{"compound": "amorphous Ga2O3", "system": "Ga atom (neighbours O at 1.90, 1.92, 1.95 and 2.07 Å; H at 1.60 Å; nearest metal Ga at 2.95 Å; 1.6 Å from the defect) at interstitial H (charge -1; as H on metal; nearest metals Ga at 1.6 Å, Ga at 2.3 Å, Ga at 3.0 Å, Ga at 3.1 Å and Ga at 3.2 Å)", "method": "HSE06 ΔSCF on r2SCAN geometries", "remark": "not checked against measurements; a learned potential made the glass; usually not the lowest form at this charge; without the cell's charged background, about 0.2 eV higher per unit of positive charge", "Ga 2p BE shift vs. mean Ga BE of the defect-free film [eV]": -0.56}
{"compound": "amorphous In-Ga-O with In:Ga = 1:2", "system": "Ga atom (neighbours O at 1.81, 1.86 and 1.93 Å; H at 1.58 Å; nearest metal Ga at 3.18 Å; 1.58 Å from the defect) at an O vacancy holding one H (charge -1; as H on metal; the missing O was bonded to 2 In and 1 Ga; nearest metals Ga at 1.6 Å, In at 2.4 Å, In at 2.5 Å, Ga at 3.2 Å and Ga at 3.4 Å)", "method": "r2SCAN ΔSCF", "remark": "not checked against measurements; a learned potential made the glass; metals trap two of the electrons, and in HSE06 such forms are almost never as stable as charge +1; includes a lasting rearrangement of the glass; without the cell's charged background, about 0.2 eV higher per unit of positive charge", "Ga 2p BE shift vs. mean Ga BE of the defect-free film [eV]": 0.13}
{"compound": "amorphous Ga-Zn oxide (Ga:Zn = 5:1)", "system": "nearest metal to an H on metal at an O vacancy holding one H (charge -1; with two electrons trapped on metals)", "method": "r2SCAN ΔSCF", "remark": "not checked against measurements; a learned potential made the glass; without the cell's charged background, about 0.2 eV higher per unit of positive charge; some sites include a lasting rearrangement of the glass", "avg. ΔBE(Ga 2p) (21 Ga sites, vs. mean Ga BE of the defect-free film) [eV]": -0.31, "minimum Ga 2p core-level binding-energy shift over 21 Ga sites (relative to the Ga mean in the defect-free film) [eV]": -0.79, "ΔBE(Ga 2p) relative to the Ga mean in the defect-free film (max of 21 Ga sites) [eV]": 0.40, "Ga 2p core-level binding energy shift relative to the Ga average in the defect-free film, averaged over the 12 sites bonded to 3 O and 1 H [eV]": -0.31, "Ga 2p core-level binding energy shift relative to the Ga average in the defect-free film, averaged over the 9 sites bonded to 4 O and 1 H [eV]": -0.32}
{"compound": "amorphous In3GaZn2O8 with an amorphous Al2O3 overlayer", "system": "Ga atom (bonded to 5 O at 1.84 to 2.11 Å; 3.0 Å from the defect's centre; at the interface) at an O vacancy with added N (charge +3; spin moment 2 μB; 1.1 Å into the amorphous In3GaZn2O8 from the interface) in a stack", "method": "r2SCAN ΔSCF on HSE06 geometries", "remark": "atoms' shifts narrowly missed their lab check; one small model of the interface; the mean of any spin-split line; includes a wider rearrangement of the stack; atoms move off their sites", "Ga 2p binding energy shift with respect to the same atom without the defect [eV]": 0.79}
{"compound": "amorphous In-Ga-Zn oxide (In:Ga:Zn = 2:1:2)", "system": "Ga atom (neighbours O at 1.80, 1.84, 1.87 and 1.98 Å; nearest metal Zn at 2.89 Å), defect-free, quenched sample 6", "method": "r2SCAN ΔSCF", "remark": "not checked against measurements; a learned potential made the glass", "Ga 2p BE shift vs. mean Ga BE of the defect-free film [eV]": 0.16}
{"compound": "amorphous In-Ga-Zn-O (In:Ga:Zn = 1:4:1)", "system": "Ga atom (neighbours O at 1.85, 1.89, 1.94 and 2.00 Å; H at 1.63 Å; nearest metal Ga at 3.09 Å; 1.63 Å from the defect) at interstitial H (charge -1; as H on metal; nearest metals Ga at 1.6 Å, Zn at 1.8 Å, Ga at 2.8 Å, Ga at 2.9 Å and Ga at 3.0 Å)", "method": "LAK ΔSCF on r2SCAN geometries", "remark": "not checked against measurements; a learned potential made the glass; usually not the lowest form at this charge; without the cell's charged background, about 0.2 eV higher per unit of positive charge", "Ga 2p BE shift vs. mean Ga BE of the defect-free film [eV]": -0.95}
{"compound": "amorphous In-Ga-Zn-O (In:Ga:Zn = 1:1:2)", "system": "Ga atom (with a share of the trapped electrons; neighbours O at 1.87, 1.93 and 1.93 Å; nearest metal Zn at 2.58 Å; 1.62 Å from the defect) at an O vacancy (charge 0; the missing O was bonded to 1 Ga and 2 Zn; nearest metals Zn at 1.6 Å, Ga at 1.6 Å, Zn at 2.1 Å, Zn at 3.3 Å and Ga at 3.3 Å)", "method": "HSE06 ΔSCF on r2SCAN geometries", "remark": "not checked against measurements; a learned potential made the glass; includes a lasting rearrangement of the glass", "Ga 2p BE shift vs. mean Ga BE of the defect-free film [eV]": -0.58}
{"compound": "Si3N4 on the polar faces of GaN", "system": "Ga atom (bonded to 1 H at 1.81 Å and 4 N at 1.97 to 2.02 Å; bonded to the added H; 4.0 Å into the GaN from the interface at the N face (000-1) of GaN) at interstitial H (charge -1; 4.7 Å into the GaN from the interface at the N face (000-1) of GaN) in a stack", "method": "HSE06 ΔSCF", "remark": "atoms' shifts narrowly missed their lab check; one small model of the interface", "Ga 2p binding energy shift referenced to the average in the interior of defect-free GaN [eV]": -0.65}
{"compound": "amorphous In-Ga-Zn-O (In:Ga:Zn = 3:2:1)", "system": "nearest metal to an H on metal at interstitial H (charge -1)", "method": "HSE06 ΔSCF on r2SCAN geometries", "remark": "not checked against measurements; a learned potential made the glass; without the cell's charged background, about 0.2 eV higher per unit of positive charge; some sites include a lasting rearrangement of the glass; most sites probably have a lower form", "avg. ΔBE(Ga 2p) (9 Ga sites, vs. mean Ga BE of the defect-free film) [eV]": -0.23, "minimum Ga 2p core-level binding-energy shift over 9 Ga sites (relative to the Ga mean in the defect-free film) [eV]": -0.48, "ΔBE(Ga 2p) relative to the Ga mean in the defect-free film (max of 9 Ga sites) [eV]": 0.06, "Ga 2p core-level binding energy shift relative to the Ga average in the defect-free film, averaged over the 3 sites bonded to 3 O and 1 H [eV]": -0.10, "Ga 2p core-level binding energy shift relative to the Ga average in the defect-free film, averaged over the 4 sites bonded to 4 O and 1 H [eV]": -0.24, "avg. ΔBE(Zn 2p) (7 Zn sites, vs. mean Zn BE of the defect-free film) [eV]": -0.15}
{"compound": "pseudomorphic Al0.25Ga0.75N on GaN(0001)", "system": "Ga atom (bonded to 3 N at 1.88 to 1.89 Å and 1 F at 2.19 Å; bonded to the added F; 0.9 Å into the GaN from the interface at the Ga face (0001) of GaN) at an N vacancy with added F (charge +2; 1.6 Å into the GaN from the interface at the Ga face (0001) of GaN) in a stack", "method": "HSE06 ΔSCF", "remark": "atoms' shifts narrowly missed their lab check; one small model of the interface; the alloy is an ordered stand-in", "Ga 2p binding energy shift referenced to the average in the interior of defect-free GaN [eV]": 1.66}
{"compound": "amorphous In-Ga-O with In:Ga = 2:1", "system": "Ga atom (neighbours O at 1.82, 1.86 and 1.94 Å; H at 1.66 Å; nearest metal In at 3.16 Å; 1.66 Å from the defect) at an O vacancy holding one H (charge +1; as H on metal; the missing O was bonded to 2 In and 1 Ga; nearest metals Ga at 1.9 Å, In at 2.1 Å, In at 2.4 Å, Ga at 3.0 Å and In at 3.1 Å)", "method": "LAK ΔSCF on r2SCAN geometries", "remark": "not checked against measurements; a learned potential made the glass; without the cell's charged background, about 0.2 eV higher per unit of positive charge", "Ga 2p BE shift vs. mean Ga BE of the defect-free film [eV]": 0.40}
{"compound": "amorphous Ga-Zn-O with Ga:Zn = 1:2", "system": "nearest metal to an H on metal at an O vacancy holding two H (charge 0)", "method": "HSE06 ΔSCF on r2SCAN geometries", "remark": "not checked against measurements; a learned potential made the glass; some sites include a lasting rearrangement of the glass", "avg. ΔBE(Ga 2p) (7 Ga sites, vs. mean Ga BE of the defect-free film) [eV]": 0.04, "minimum Ga 2p core-level binding-energy shift over 7 Ga sites (relative to the Ga mean in the defect-free film) [eV]": -0.23, "ΔBE(Ga 2p) relative to the Ga mean in the defect-free film (max of 7 Ga sites) [eV]": 0.58, "dispersion (1 s.d.) of gallium 2p core-level shifts among the 7 such sites occupied by gallium [eV]": 0.26, "avg. ΔBE(Zn 2p) (7 Zn sites, vs. mean Zn BE of the defect-free film) [eV]": 0.16, "minimum Zn 2p core-level binding-energy shift over 7 Zn sites (relative to the Zn mean in the defect-free film) [eV]": -0.45}
{"compound": "amorphous In-Ga-Zn-O (In:Ga:Zn = 2:3:1)", "system": "Ga atom (with a share of the trapped electrons; neighbours O at 1.87, 1.87 and 1.89 Å; nearest metal Ga at 2.64 Å; 1.59 Å from the defect) at an O vacancy (charge 0; the missing O was bonded to 1 In and 2 Ga; nearest metals Ga at 1.6 Å, Ga at 1.6 Å, In at 2.3 Å, Ga at 3.5 Å and Ga at 3.8 Å)", "method": "HSE06 ΔSCF on r2SCAN geometries", "remark": "not checked against measurements; a learned potential made the glass", "Ga 2p BE shift vs. mean Ga BE of the defect-free film [eV]": -0.38}
{"compound": "amorphous In-Ga-Zn oxide (In:Ga:Zn = 1:3:6)", "system": "metal with a share of the trapped electrons at an O vacancy (charge 0)", "method": "LAK ΔSCF on r2SCAN geometries", "remark": "not checked against measurements; a learned potential made the glass; some sites may ionize in a larger cell; some sites include a lasting rearrangement of the glass", "avg. ΔBE(Ga 2p) (31 Ga sites, vs. mean Ga BE of the defect-free film) [eV]": -0.35, "minimum Ga 2p core-level binding-energy shift over 31 Ga sites (relative to the Ga mean in the defect-free film) [eV]": -0.97, "ΔBE(Ga 2p) relative to the Ga mean in the defect-free film (max of 31 Ga sites) [eV]": 0.71, "dispersion (1 s.d.) of gallium 2p core-level shifts among the 31 such sites occupied by gallium [eV]": 0.35, "avg. ΔBE(Zn 2p) (24 Zn sites, vs. mean Zn BE of the defect-free film) [eV]": 0.04, "minimum Zn 2p core-level binding-energy shift over 24 Zn sites (relative to the Zn mean in the defect-free film) [eV]": -0.59}
{"compound": "amorphous Ga-Zn-O with Ga:Zn = 1:1", "system": "Ga atom (with a share of the trapped electrons; neighbours O at 1.87, 1.92 and 1.93 Å; nearest metal Ga at 2.64 Å; 1.58 Å from the defect) at an O vacancy (charge 0; the missing O was bonded to 3 Ga; nearest metals Ga at 1.6 Å, Ga at 1.7 Å, Ga at 2.4 Å, Zn at 3.0 Å and Zn at 3.4 Å)", "method": "LAK ΔSCF on r2SCAN geometries", "remark": "not checked against measurements; a learned potential made the glass", "Ga 2p BE shift vs. mean Ga BE of the defect-free film [eV]": -0.19}
{"compound": "amorphous In-Ga-Zn-O (In:Ga:Zn = 3:1:1)", "system": "Ga atom (neighbours O at 1.83, 1.88 and 1.88 Å; H at 1.63 Å; nearest metal Ga at 3.14 Å; 1.63 Å from the defect) at an O vacancy holding two H (charge 0; as two H on metals; the missing O was bonded to 2 In and 1 Ga; nearest metals In at 1.8 Å, Ga at 2.0 Å, In at 2.9 Å, Zn at 3.1 Å and In at 3.3 Å)", "method": "HSE06 ΔSCF on r2SCAN geometries", "remark": "not checked against measurements; a learned potential made the glass; includes a lasting rearrangement of the glass", "Ga 2p BE shift vs. mean Ga BE of the defect-free film [eV]": 0.44}